Calculations on a cubic ZrO2(111)/WS2(0001) stack with r2SCAN+rVV10 yield a work of separation W_sep of 0.359 J m-2, a smallest cross-interface atomic separation of 3.06 Å and a potential step due to the interface dipole of 0.0736 eV.

Calculations on a HoMg(110)/Au(111) stack, fit 2 with r2SCAN+rVV10 yield a work of separation W_sep of 3.21 J m-2, a smallest cross-interface atomic separation of 2.66 Å and a ΔΦ (HoMg relative to Au) of -1.44 eV.

With r2SCAN+rVV10, we obtain for a cubic ZrO2(110)/trigonal SiO2(01-11) stack, fit 2 a work of separation W_sep of 1.88 J m-2, a smallest cross-interface atomic separation of 1.63 Å and a potential step due to the interface dipole of -1.68 eV.

With r2SCAN+rVV10, we obtain for a CaTiO3(100)/Si(110) stack, fit 3 a work of separation W_sep of 1.98 J m-2, a smallest cross-interface atomic separation of 1.67 Å and a potential step due to the interface dipole of -0.611 eV.